When SrZrPd2 (#123) is calculated with MACE-MPA-0 (machine-learned potential), the volume per atom is 22.4 Å³/atom.